Computed values

Formula & Symmetry & System & Method & Result \\
\hline
TiNb2Ga3 & P2/m & - & WC & D(E) averaged from about 0.4 eV below to about 0.4 eV above E$_{F}$ 0.499 states/eV per atom \\
TaNbRu$_{4}$Co$_{2}$ & Pmm2, orthorhombic & - & BEEF-vdW & D(E) averaged from about 0.4 eV below to about 0.4 eV above E$_{F}$ 1.191 states/eV per atom \\
Ta$_{11}$Mo$_{5}$ & Pm, monoclinic & - & r2SCAN+SOC & D(E) averaged from about 0.4 eV below to about 0.4 eV above E$_{F}$ 0.990 states/eV per atom \\
CsTcCl$_{6}$ & R$\bar{3}$m, rhombohedral & - & DFT (LDA) & D(E) averaged from about 0.4 eV below to about 0.4 eV above E$_{F}$ 0.891 states/eV per atom \\
Hf$_{3}$ZrCN$_{2}$ & R3m, rhombohedral & point defect O$_{\mathrm{N}}$ (next to 6 Hf), 1 in 8 & MS-PBEl & D(E) averaged from about 0.4 eV below to about 0.4 eV above E$_{F}$ 0.455 states/eV per atom \\
filled skutterudite SrPt$_{4}$Ge$_{12}$ & - & point defect Au$_{\mathrm{Pt}}$, 12.5% Au & DFT-PBEsol & D(E) averaged from about 0.4 eV below to about 0.4 eV above E$_{F}$ 0.466 states/eV per atom \\
HfZrCS & P$\bar{6}$m2, hexagonal & point defect Se$_{\mathrm{S}}$ (next to 6 Hf), 1 in 8 & MS0 & D(E) averaged from about 0.4 eV below to about 0.4 eV above E$_{F}$ 0.210 states/eV per atom \\
TaWV$_{2}$S$_{8}$ & P$\bar{6}$m2, hexagonal & point defect Va$_{\mathrm{S}}^{0}$ (site 4 of 4), 36-atom cell & optPBE-vdW & D(E) averaged from about 0.4 eV below to about 0.4 eV above E$_{F}$ 0.426 states/eV per atom; degree of spin polarisation around E$_{F}$ -23.20 %; total magnetic moment per cell 5.47 Bohr magnetons; highest spin magnetic moment among all atomic sites 0.883 Bohr magnetons \\
Mo$_{2}$Si$_{3}$C$_{5}$ & Cm, monoclinic & point defect Si$_{\mathrm{Mo}}^{0}$, 30-atom cell & SCAN+rVV10 & D(E) averaged from about 0.4 eV below to about 0.4 eV above E$_{F}$ 0.236 states/eV per atom \\
Mn$_{3}$SnN & Pm$\bar{3}$m, cubic & point defect C$_{\mathrm{N}}$, 1 in 7 & DFT-r2SCAN & D(E) averaged from about 0.4 eV below to about 0.4 eV above E$_{F}$ 0.668 states/eV per atom; degree of spin polarisation around E$_{F}$ -56.44 %; total magnetic moment per cell 73.77 Bohr magnetons; highest spin magnetic moment among all atomic sites 3.349 Bohr magnetons \\
Ti$_{2}$TaRu$_{4}$Al & R3m, rhombohedral & - & DFT-r2SCAN & D(E) averaged from about 0.4 eV below to about 0.4 eV above E$_{F}$ 0.128 states/eV per atom \\
Hf3Si2 & P4/mbm & Bi substituting for Si, 1 in 12 & DFT (LDA) & D(E) averaged from about 0.4 eV below to about 0.4 eV above E$_{F}$ 0.654 states/eV per atom \\